Calculated properties

We ran DFT (r2SCAN) on rhombohedral AgNO₃ (R3c) and found that its second-order elastic constant C11 is 64.2 GPa, its second-order elastic constant C12 is 41.7 GPa, its second-order elastic constant C13 is 21.7 GPa, its second-order elastic constant C33 is 29.9 GPa, its second-order elastic constant C44 is 6.0 GPa and its second-order elastic constant C14 is 4.3 GPa.
We ran DFT (r2SCAN) on cubic NiRh₅Se₈ (F4̄3m) and found that its DOS(E_F) is 0.61 per eV per atom.
When CaIrSn (P4/nmm) is calculated with DFT (r2SCAN), the real permittivity ε′ at 633 nm is 2.0 and the ε″(633 nm) is 17.
When orthorhombic AuKSe₂Zn (Cmme) is calculated with r²SCAN+rVV10, the effective hole mass parallel to a is 0.16 m_0, the m_h* (∥ b) is 1.9 m_0 and the hole eff. mass (c direction) is 2.1 m_0.
When tetragonal Cs₂I₅PaS (I4mm) is calculated with r²SCAN+rVV10, the valence-band hole effective mass within the ab plane is 2.1 m_0 and the hole eff. mass (c direction) is 0.82 m_0.
When rhombohedral Cl₂HgMg (R3̄m) is calculated with r²SCAN+rVV10, the mean atomic volume is 27.5 A^3/atom.
When orthorhombic Mn₃P₂Pd (Pmc2₁) is calculated with DFT (r2SCAN), the net spin moment is 0.84 Bohr magnetons per atom.
We ran DFT (r2SCAN) on monoclinic C₂Cs₂CuO₆ (C2/m) and found that its net spin moment is 0.00 Bohr magnetons per atom.
When orthorhombic PdSe₃TlU (Cmcm) is calculated with r²SCAN+rVV10, the per-atom electron population of the occupied Tl(6s) states is 1.9, the Tl 6s-band center vs. VBM (occupied states) is -4.80 eV, the per-atom electron population of the occupied Tl(6p) states is 1.0, the per-atom electron population of the occupied Pd(4d) states is 9.2, the Pd 4d-band center vs. VBM (occupied states) is -2.38 eV and the per-atom electron population of the occupied U(6d) states is 2.6.
When rhombohedral Cs₃Np₃S₈Zr (R3̄m) is calculated with r²SCAN+rVV10, the average Cs Bader charge is 0.80 e, the average Np Bader charge is 1.88 e, the average Zr Bader charge is 2.19 e and the average S Bader charge is -1.28 e.
When trigonal GaInO₆W (P3̄1c) is calculated with DFT (r2SCAN), the average Bader volume per In atom is 11.8 Å^3, the average Bader volume per Ga atom is 6.8 Å^3, the average Bader volume per W atom is 8.5 Å^3 and the average Bader volume per O atom is 12.5 Å^3.
We ran DFT (r2SCAN) on Sc5Nb2C5 (C2/m) and found that its average Bader volume per Sc atom is 10.4 Å^3, its average Bader volume per Nb atom is 14.8 Å^3 and its average Bader volume per C atom is 16.2 Å^3.
When Ru3Rh5 (Pmm2) is calculated with DFT (r2SCAN), the unscreened plasma frequency is 5.82 eV, the √⟨v_F²⟩ is 3.93 ×10⁵ m/s, the figure of merit ρ_0λ is 6.45 ×10⁻¹⁶ Ω m², the plasma frequency along the direction where it is lowest is 4.89 eV, the max. plasma freq. is 6.54 eV and the ρ_0λ along the best axis is 5.25 ×10⁻¹⁶ Ω m².
We ran DFT (r2SCAN) on monoclinic As₂KO₈Pu (C2/m) and found that its distance between the nearest arsenic and oxygen atoms is 1.63 Å, its distance between the nearest plutonium and oxygen atoms is 2.11 Å and its distance between the nearest potassium and oxygen atoms is 2.80 Å.
When Ba8Au4Zn (C2/m) is calculated with DFT (r2SCAN), the closest Au–Au contact distance is 3.09 Å, the distance between the nearest barium and gold atoms is 3.22 Å and the distance between the nearest barium and zinc atoms is 3.66 Å.
We ran r²SCAN+U on monoclinic LiMoO₂ (C2/m) and found that its formation energy from the elements is -2.06 eV atom⁻¹.
We ran r²SCAN+rVV10 on rocksalt CaTe and found that its effective mass of electrons is 0.36 m_0.
We ran r²SCAN shifted to the HSE06 gap on tetragonal H₈Na₃W (I4̄2m) and found that its calculated absorption threshold measured from the band-gap energy is 0.13 eV, its energy at which direct absorption first reaches 10 per micrometre is 2.75 eV, its linear absorption coefficient (direct transitions, 589 nm) is 0.00 per μm and its ideal solar cell efficiency for a 0.5 μm thick absorber with direct absorption only is 3.1 %.
We ran DFT (r2SCAN) on cubic Au₄LaSb (F4̄3m) and found that its real permittivity ε′ at 633 nm is 3.4 and its ε″(633 nm) is 26.
We ran DFT (r2SCAN) on orthorhombic C₂NiTb (Amm2) and found that its closest C–C contact distance is 1.37 Å, its distance between the nearest nickel and carbon atoms is 1.93 Å and its distance between the nearest terbium and carbon atoms is 2.64 Å.
When Hf (Fm-3m) is calculated with DFT (r2SCAN), the 400–700 nm absorption cross section per volume of a sphere in water in the small-particle limit is 20 μm²/μm³ and the 700–1350 nm absorption cross section per volume of a sphere in water in the small-particle limit is 5.2 μm²/μm³.
We ran DFT (r2SCAN) on tetragonal PdSn₃Sr (I4mm) and found that its shear modulus is 19.7 GPa, its Young's modulus is 53.7 GPa, its lateral contraction ratio ν is 0.36, its density ρ is 6.94 g cm⁻³, its B is 63.7 GPa and its universal elastic anisotropy index is 0.16.
We ran DFT (r2SCAN) on La6Ru3Bi (P21/m) and found that its unscreened plasma frequency is 1.64 eV, its √⟨v_F²⟩ is 2.39 ×10⁵ m/s, its figure of merit ρ_0λ is 47.5 ×10⁻¹⁶ Ω m², its plasma frequency along the direction where it is lowest is 1.39 eV, its max. plasma freq. is 1.78 eV and its ρ_0λ along the best axis is 41.8 ×10⁻¹⁶ Ω m².
We ran DFT (r2SCAN) on Hf2Mn3Ir (R-3m) and found that its second-order elastic constant C11 is 237 GPa, its second-order elastic constant C12 is 85.9 GPa, its second-order elastic constant C13 is 80.0 GPa, its second-order elastic constant C33 is 294 GPa, its second-order elastic constant C44 is 103 GPa and its second-order elastic constant C14 is 16.9 GPa.
We ran DFT (r2SCAN) on tetragonal CCoCuLa₂ (P4/mmm) and found that its second-order elastic constant C11 is 167 GPa, its second-order elastic constant C12 is 46.2 GPa, its second-order elastic constant C13 is 22.4 GPa, its second-order elastic constant C33 is 254 GPa, its second-order elastic constant C44 is 19.9 GPa and its second-order elastic constant C66 is 27.3 GPa.
We ran r²SCAN+U on Mg6FeVO8 (Cmmm) and found that its m_h* (∥ b) is 2.7 m_0 and its effective hole mass parallel to a is 2.7 m_0.
When rhombohedral AlCo₄GeMn₂ (R3̄m) is calculated with DFT (r2SCAN), the K_0 is 204 GPa.
When tetragonal AuSi₃Sr (I4mm) is calculated with DFT (r2SCAN), the 400–700 nm absorption cross section per volume of a sphere in water in the small-particle limit is 10 μm²/μm³ and the 700–1350 nm absorption cross section per volume of a sphere in water in the small-particle limit is 5.5 μm²/μm³.
We ran DFT (r2SCAN) on rhombohedral B₂H₈KTl (R3̄m) and found that its formation energy from the elements is -0.27 eV atom⁻¹.
When tetragonal OSeZn₂ (I4̄2d) is calculated with DFT (r2SCAN), the shear modulus is 35.5 GPa, the Young's modulus is 94.9 GPa, the lateral contraction ratio ν is 0.34, the density ρ is 5.71 g cm⁻³, the B is 98.1 GPa and the universal elastic anisotropy index is 1.3.
We ran DFT (r2SCAN) on tetragonal Ag₄Al₃GaSr₂ (P4̄m2) and found that its unscreened plasma frequency is 5.37 eV, its √⟨v_F²⟩ is 7.39 ×10⁵ m/s, its figure of merit ρ_0λ is 13.1 ×10⁻¹⁶ Ω m², its plasma frequency along the direction where it is lowest is 4.33 eV, its max. plasma freq. is 5.82 eV and its ρ_0λ along the best axis is 10.7 ×10⁻¹⁶ Ω m².
When hexagonal CoGaNb (P6̄2m) is calculated with DFT (r2SCAN) (remark: metallic, and in good metals electrons carry most of the heat), the B/G ratio is 1.93, the longitudinal wave speed c_L is 6.11 km s⁻¹, the transverse elastic wave velocity v_t is 3.38 km s⁻¹, the average sound speed v_avg is 3.77 km s⁻¹, the T_D is 464 K and the lower limit of lattice thermal conductivity is 1.2 W/(m K).